Computed values

formula  case  theory  remark  result
S in place of one Rh atom 2.2 Å below the stepped Rh(211) surface  S relaxes off the site  r²SCAN+rVV10 on rescaled rev-vdW-DF2 geometries  the same calculation in rev-vdW-DF2 missed its lab check on pure metals; the slab may have a lower magnetic state; metastable, as the impurity lies over 1 eV lower away from the site  S-for-Rh substitutional energy with μ(S) = E(H2S, gas) − E(H2, gas) and μ(Rh) = E(solid Rh) per atom 0.50 eV
Ti-substituted IrSi(011) (Si-terminated, one Si → Ti, site depth 2.7 Å)  axes b < a < c  rev-vdW-DF2  this method missed its lab check on pure metals  E_f(Ti_Si) with respect to solid Ti and Si -0.17 eV
Ru in place of one Ta atom 3.3 Å below the Si-terminated TaSi2(10-12) surface  -  rev-vdW-DF2  this method missed its lab check on pure metals  E_f(Ru_Ta) with respect to solid Ru and Ta 0.46 eV; energy of segregation from the corresponding site 4.2 Å deep to this site (negative if favorable) -0.27 eV
single Pt dopant replacing a host atom 4.6 Å under the Nb(110) surface  -  RPBE on rescaled rev-vdW-DF2 geometries  the same calculation in rev-vdW-DF2 missed its lab check on pure metals  E_f(Pt_Nb) with respect to solid Pt and Nb -1.85 eV
sulfur replacing one host atom in the outermost plane of the copper (110) surface  -  RPBE on rescaled rev-vdW-DF2 geometries  the same calculation in rev-vdW-DF2 missed its lab check on pure metals; metastable, as the impurity lies lower away from the site  S-for-Cu substitutional energy with μ(S) = E(H2S, gas) − E(H2, gas) and μ(Cu) = E(solid Cu) per atom -0.61 eV; energy of segregation from the corresponding site 3.7 Å deep to this site (negative if favorable) -1.73 eV
scandium replacing one aluminum atom in the outermost layer of the (110) surface of NiAl terminated by aluminum and nickel  -  BEEF-vdW on rescaled rev-vdW-DF2 geometries  the same calculation in rev-vdW-DF2 missed its lab check on pure metals  E_f(Sc_Al) with respect to solid Sc and Al -0.26 eV; energy of segregation from the corresponding site 4.2 Å deep to this site (negative if favorable) -0.78 eV
Hf in place of one Si atom in the top plane of the Si-terminated MnP-type RhSi(011) surface  axes b < a < c  BEEF-vdW on rescaled rev-vdW-DF2 geometries  the same calculation in rev-vdW-DF2 missed its lab check on pure metals  E_f(Hf_Si) with respect to solid Hf and Si 0.47 eV
Ni in place of one Co atom 4.3 Å below the Co/Si-terminated CoSi(100) surface  -  RPBE on rescaled rev-vdW-DF2 geometries  the same calculation in rev-vdW-DF2 missed its lab check on pure metals; the clean slab may be magnetic  substitution energy (Ni taken from ferromagnetic solid Ni, Co returned to ferromagnetic solid Co) 0.06 eV
Ni/Si-terminated NiSi(111) with one Si atom 2.5 Å below the surface replaced by Ti  axes b < a < c  r²SCAN+rVV10 on rescaled rev-vdW-DF2 geometries  the same calculation in rev-vdW-DF2 missed its lab check on pure metals  E_f(Ti_Si) with respect to solid Ti and Si 0.27 eV; energy of segregation from the corresponding site 4.9 Å deep to this site (negative if favorable) -0.25 eV
Br in place of one Si atom 3.1 Å below the Si-terminated C54-TiSi2(111) surface  axes a < b < c  BEEF-vdW on rescaled rev-vdW-DF2 geometries  the same calculation in rev-vdW-DF2 missed its lab check on pure metals; the clean surface is partly reconstructed  energy to replace one silicon atom with bromine, referred to gaseous HBr less half a molecule of H2 and to solid silicon 2.54 eV; energy of segregation from the corresponding site 4.4 Å deep to this site (negative if favorable) -0.02 eV
Cu in place of one Ir atom 2.3 Å below the Al/Ir-terminated IrAl(110) surface  -  BEEF-vdW on rescaled rev-vdW-DF2 geometries  the same calculation in rev-vdW-DF2 missed its lab check on pure metals  E_f(Cu_Ir) with respect to solid Cu and Ir 1.16 eV; energy of segregation from the corresponding site 4.4 Å deep to this site (negative if favorable) -0.39 eV
As in place of one Mo atom 0.7 Å below the stepped Mo(321) surface  -  RPBE on rescaled rev-vdW-DF2 geometries  the same calculation in rev-vdW-DF2 missed its lab check on pure metals  substitutional impurity formation energy (μ_As set by gaseous AsH3 minus 3/2 H2, μ_Mo by bulk solid Mo) -1.83 eV; energy of segregation from the corresponding site 4.0 Å deep to this site (negative if favorable) -2.02 eV
Ti-substituted RuAl(100) (Al-terminated, one Al → Ti, site depth 5.8 Å)  -  RPBE on rescaled rev-vdW-DF2 geometries  the same calculation in rev-vdW-DF2 missed its lab check on pure metals  E_f(Ti_Al) with respect to solid Ti and Al -0.58 eV
I in place of one Co atom 4.0 Å below the ferromagnetic Co(0001) surface  -  BEEF-vdW on rescaled rev-vdW-DF2 geometries  the same calculation in rev-vdW-DF2 missed its lab check on pure metals  E_sub (I from HI(g) − ½ H2(g), Co to FM bulk Co) 3.00 eV
one Cl atom filling a single Si vacancy 2.6 Å beneath the Si/Ti-terminated (0001) facet of Ti5Si3  -  BEEF-vdW on rescaled rev-vdW-DF2 geometries  the same calculation in rev-vdW-DF2 missed its lab check on pure metals  energy to replace one silicon atom with chlorine, referred to gaseous HCl less half a molecule of H2 and to solid silicon 2.40 eV; energy of segregation from the corresponding site 5.1 Å deep to this site (negative if favorable) -0.04 eV
single Hf dopant replacing a host atom 3.8 Å under the Ir(100) surface  -  BEEF-vdW on rescaled rev-vdW-DF2 geometries  the same calculation in rev-vdW-DF2 missed its lab check on pure metals; the real surface reconstructs, unlike this one  E_f(Hf_Ir) with respect to solid Hf and Ir -2.21 eV
Ru in place of one N atom 4.8 Å below the N-terminated ε-TaN(10-11) surface  Ru relaxes off the site  r²SCAN+rVV10 on rescaled rev-vdW-DF2 geometries  the same calculation in rev-vdW-DF2 missed its lab check on pure metals  substitution energy (Ru taken from solid Ru, N returned to gaseous NH3 minus 3/2 H2) 7.17 eV
Hf substituting for one Ru atom at a depth of 0.2 Å in Ru/Si-terminated RuSi(110) (CsCl structure)  -  r²SCAN+rVV10 on rescaled rev-vdW-DF2 geometries  the same calculation in rev-vdW-DF2 missed its lab check on pure metals  E_f(Hf_Ru) with respect to solid Hf and Ru -0.16 eV; energy of segregation from the corresponding site 4.2 Å deep to this site (negative if favorable) -2.17 eV
Si-terminated tetragonal WSi2(112) with Pt substituted for one first-layer Si atom  -  r²SCAN+rVV10 on rescaled rev-vdW-DF2 geometries  the same calculation in rev-vdW-DF2 missed its lab check on pure metals; metastable, as the impurity lies lower away from the site  E_f(Pt_Si) with respect to solid Pt and Si 0.35 eV; energy of segregation from the corresponding site 4.4 Å deep to this site (negative if favorable) -1.77 eV
Ti substituting for one Mo atom at a depth of 3.1 Å in Si-terminated tetragonal MoSi2(112)  -  RPBE on rescaled rev-vdW-DF2 geometries  the same calculation in rev-vdW-DF2 missed its lab check on pure metals  E_f(Ti_Mo) with respect to solid Ti and Mo 0.38 eV; energy of segregation from the corresponding site 5.0 Å deep to this site (negative if favorable) -0.08 eV
Mo substituted at the Ta position in non-crystalline Ta50C25N25  mean over sites  PBEsol on r²SCAN geometries  not checked against measurements; a learned potential made the glass  substitutional formation energy referenced to bulk Mo and bulk Ta 0.90 eV
Zn in place of one Mo atom 4.1 Å below the Si-terminated Mo3Si(110) surface  -  BEEF-vdW on rescaled rev-vdW-DF2 geometries  the same calculation in rev-vdW-DF2 missed its lab check on pure metals  E_f(Zn_Mo) with respect to solid Zn and Mo 1.70 eV
Mo substituted at the Cu position in non-crystalline Cu50Ta50  mean over sites  PBEsol on r²SCAN geometries  not checked against measurements; a learned potential made the glass; only 2 sites gave a value  substitutional formation energy referenced to bulk Mo and bulk Cu 0.41 eV
Al-terminated θ-CuAl2(001) with one Cu atom 1.0 Å below the surface replaced by Ir  -  r²SCAN+rVV10 on rescaled rev-vdW-DF2 geometries  the same calculation in rev-vdW-DF2 missed its lab check on pure metals  E_f(Ir_Cu) with respect to solid Ir and Cu -2.06 eV; energy of segregation from the corresponding site 3.5 Å deep to this site (negative if favorable) -0.24 eV
single Ge dopant replacing a host atom 4.2 Å under the Ru(0001) surface  -  RPBE on rescaled rev-vdW-DF2 geometries  the same calculation in rev-vdW-DF2 missed its lab check on pure metals  E_f(Ge_Ru) with respect to solid Ge and Ru 0.28 eV
Si in place of one Ta atom in the top plane of the Ta(110) surface  -  RPBE on rescaled rev-vdW-DF2 geometries  the same calculation in rev-vdW-DF2 missed its lab check on pure metals  E_f(Si_Ta) with respect to solid Si and Ta -1.11 eV; energy of segregation from the corresponding site 4.6 Å deep to this site (negative if favorable) -0.63 eV
Mo in place of one Pd atom 1.9 Å below the Pd(100) surface  -  BEEF-vdW on rescaled rev-vdW-DF2 geometries  the same calculation in rev-vdW-DF2 missed its lab check on pure metals  E_f(Mo_Pd) with respect to solid Mo and Pd -1.14 eV; energy of segregation from the corresponding site 3.9 Å deep to this site (negative if favorable) -0.07 eV
P in place of one Co atom 1.9 Å below the Co/Si-terminated CoSi2(110) surface  -  RPBE on rescaled rev-vdW-DF2 geometries  the same calculation in rev-vdW-DF2 missed its lab check on pure metals  substitution energy of P for Co (P referenced to gas-phase PH3 minus 3/2 H2, Co to ferromagnetic bulk Co) 1.61 eV; energy of segregation from the corresponding site 3.8 Å deep to this site (negative if favorable) -0.12 eV
tin replacing one aluminum atom in the outermost layer of the (110) surface of CoAl terminated by aluminum and cobalt  -  rev-vdW-DF2  this method missed its lab check on pure metals; run without spin, though it may be magnetic  formation energy of substitutional Sn on the Al site (relative to bulk solid α-Sn and Al) -0.08 eV; energy of segregation from the corresponding site 4.1 Å deep to this site (negative if favorable) -1.97 eV
W substituted at the Ta position in non-crystalline Ta50Si20N30  mean over sites  PBEsol on r²SCAN geometries  not checked against measurements; a learned potential made the glass  substitutional formation energy referenced to bulk W and bulk Ta 1.05 eV
single Mo-for-Ta substitution 1.3 Å under the terminating Al plane of Al3Ta(110)  -  BEEF-vdW on rescaled rev-vdW-DF2 geometries  the same calculation in rev-vdW-DF2 missed its lab check on pure metals  E_f(Mo_Ta) with respect to solid Mo and Ta 0.10 eV; energy of segregation from the corresponding site 4.0 Å deep to this site (negative if favorable) 0.15 eV
P-substituted ScSi(010) (Sc-terminated, one Sc → P, site depth 4.8 Å)  axes c < a < b, P relaxes off the site  RPBE on rescaled rev-vdW-DF2 geometries  the same calculation in rev-vdW-DF2 missed its lab check on pure metals  substitutional impurity formation energy (μ_P set by gaseous PH3 minus 3/2 H2, μ_Sc by bulk solid Sc) 2.98 eV